adsorbed NO on the (0001) surface of ruthenium, periodic surface cell of 1.02 square nanometres; RPBE//rev-vdW-DF2; mean adsorption energy (per adsorbate, negative for favorable adsorption) at a surface density of 1.0 nm⁻² -2.18 eV; mean adsorption energy (per adsorbate, negative for favorable adsorption) at a surface density of 3.9 nm⁻² -2.09 eV; mean adsorption energy (per adsorbate, negative for favorable adsorption) at a surface density of 7.9 nm⁻² -2.02 eV; mean adsorption energy (per adsorbate, negative for favorable adsorption) at a surface density of 9.8 nm⁻² -1.95 eV; mean adsorption energy (per adsorbate, negative for favorable adsorption) at a surface density of 11.8 nm⁻² -1.91 eV; mean adsorption energy (per adsorbate, negative for favorable adsorption) at a surface density of 13.8 nm⁻² -1.63 eV
adsorbed AlCl on the (111) surface of molybdenum, periodic surface cell of 1.2 square nanometres; rev-vdW-DF2 (remark: not checked against measurements; at best metastable in rev-vdW-DF2); mean adsorption energy (per adsorbate, negative for favorable adsorption) at a surface density of 0.8 nm⁻² -3.53 eV